Crystal  Space group  Functional  Result
Ba2AlSbSe5  Cmc21  r²SCAN+rVV10  rms displacement of Sb along the a axis at 298 K 0.135 Å; rms displacement of Sb along the b axis at 298 K 0.111 Å; r.m.s. amplitude of thermal vibration of Sb along the c-axis at T = 298 K 0.141 Å; rms displacement of Se along the a axis at 298 K 0.109 Å; rms displacement of Se along the b axis at 298 K 0.116 Å; r.m.s. amplitude of thermal vibration of Se along the c-axis at T = 298 K 0.116 Å
MoAlSr2O6  I4/mmm  r²SCAN+U  r.m.s. amplitude of thermal vibration of Sr along the c-axis at T = 298 K 0.079 Å; rms thermal displacement of Sr atoms normal to the c axis at 298 K 0.076 Å; r.m.s. amplitude of thermal vibration of Al along the c-axis at T = 298 K 0.057 Å; rms thermal displacement of Al atoms normal to the c axis at 298 K 0.058 Å; r.m.s. amplitude of thermal vibration of Mo along the c-axis at T = 298 K 0.050 Å; rms thermal displacement of Mo atoms normal to the c axis at 298 K 0.051 Å
BaGa2O4  Cc  r²SCAN  rms displacement of Ba along the a axis at 298 K 0.106 Å; rms displacement of Ba along the b axis at 298 K 0.122 Å; r.m.s. amplitude of thermal vibration of Ba along the c-axis at T = 298 K 0.087 Å; rms displacement of Ga along the a axis at 298 K 0.092 Å; rms displacement of Ga along the b axis at 298 K 0.088 Å; r.m.s. amplitude of thermal vibration of Ga along the c-axis at T = 298 K 0.083 Å
GaAg2BSe4  I-4  r²SCAN  r.m.s. amplitude of thermal vibration of Se along the c-axis at T = 298 K 0.126 Å; rms thermal displacement of Se atoms normal to the c axis at 298 K 0.107 Å
Ag2FeSiS4  Pc  r²SCAN  rms displacement of Si along the a axis at 298 K 0.097 Å; rms displacement of Si along the b axis at 298 K 0.100 Å; r.m.s. amplitude of thermal vibration of Si along the c-axis at T = 298 K 0.098 Å; rms displacement of S along the a axis at 298 K 0.112 Å; rms displacement of S along the b axis at 298 K 0.120 Å; r.m.s. amplitude of thermal vibration of S along the c-axis at T = 298 K 0.113 Å
SnRbIO6  P6_322  r²SCAN  r.m.s. amplitude of thermal vibration of Rb along the c-axis at T = 298 K 0.111 Å; rms thermal displacement of Rb atoms normal to the c axis at 298 K 0.143 Å; r.m.s. amplitude of thermal vibration of Sn along the c-axis at T = 298 K 0.112 Å; rms thermal displacement of Sn atoms normal to the c axis at 298 K 0.072 Å; r.m.s. amplitude of thermal vibration of I along the c-axis at T = 298 K 0.100 Å; rms thermal displacement of I atoms normal to the c axis at 298 K 0.070 Å
MoLiRbO4  Cc  r²SCAN  rms displacement of Rb along the a axis at 298 K 0.156 Å; rms displacement of Rb along the b axis at 298 K 0.161 Å; r.m.s. amplitude of thermal vibration of Rb along the c-axis at T = 298 K 0.145 Å; rms displacement of Li along the a axis at 298 K 0.138 Å; rms displacement of Li along the b axis at 298 K 0.138 Å; r.m.s. amplitude of thermal vibration of Li along the c-axis at T = 298 K 0.133 Å
AuAg5F8  I-4  r²SCAN  r.m.s. amplitude of thermal vibration of Ag along the c-axis at T = 298 K 0.169 Å; rms thermal displacement of Ag atoms normal to the c axis at 298 K 0.176 Å; r.m.s. amplitude of thermal vibration of Au along the c-axis at T = 298 K 0.116 Å; rms thermal displacement of Au atoms normal to the c axis at 298 K 0.131 Å; r.m.s. amplitude of thermal vibration of F along the c-axis at T = 298 K 0.181 Å; rms thermal displacement of F atoms normal to the c axis at 298 K 0.161 Å
IO2F  P212121  r²SCAN+rVV10  rms displacement of I along the a axis at 298 K 0.099 Å; rms displacement of I along the b axis at 298 K 0.090 Å; r.m.s. amplitude of thermal vibration of I along the c-axis at T = 298 K 0.085 Å; rms displacement of O along the a axis at 298 K 0.118 Å; rms displacement of O along the b axis at 298 K 0.116 Å; r.m.s. amplitude of thermal vibration of O along the c-axis at T = 298 K 0.113 Å
Ni2SrTeO6  R3  r²SCAN+U  rms thermal displacement of Sr atoms normal to the c axis at 298 K 0.079 Å; r.m.s. amplitude of thermal vibration of Ni along the c-axis at T = 298 K 0.073 Å; rms thermal displacement of Ni atoms normal to the c axis at 298 K 0.072 Å; r.m.s. amplitude of thermal vibration of Te along the c-axis at T = 298 K 0.062 Å; rms thermal displacement of Te atoms normal to the c axis at 298 K 0.053 Å
GaCuTeSe  R3m  r²SCAN+rVV10  r.m.s. amplitude of thermal vibration of Se along the c-axis at T = 298 K 0.105 Å; rms thermal displacement of Se atoms normal to the c axis at 298 K 0.106 Å
wolframite-type MgWO4  P2/c  r²SCAN  r.m.s. amplitude of thermal vibration of W along the c-axis at T = 298 K 0.052 Å
RuSrF6  C2  r²SCAN  rms displacement of Sr along the a axis at 298 K 0.100 Å; rms displacement of Sr along the b axis at 298 K 0.108 Å; r.m.s. amplitude of thermal vibration of Sr along the c-axis at T = 298 K 0.100 Å; rms displacement of Ru along the a axis at 298 K 0.093 Å; rms displacement of Ru along the b axis at 298 K 0.108 Å; r.m.s. amplitude of thermal vibration of Ru along the c-axis at T = 298 K 0.101 Å
Al4GeS7  Pmn2_1  r²SCAN  rms displacement of S along the a axis at 298 K 0.125 Å; rms displacement of S along the b axis at 298 K 0.135 Å; r.m.s. amplitude of thermal vibration of S along the c-axis at T = 298 K 0.163 Å
KBiO2  C2/c  r²SCAN  rms displacement of O along the a axis at 298 K 0.113 Å; rms displacement of O along the b axis at 298 K 0.150 Å; r.m.s. amplitude of thermal vibration of O along the c-axis at T = 298 K 0.107 Å
epsilon-VO5P  Cc  r²SCAN  rms displacement of O along the a axis at 298 K 0.097 Å; rms displacement of O along the b axis at 298 K 0.092 Å; r.m.s. amplitude of thermal vibration of O along the c-axis at T = 298 K 0.097 Å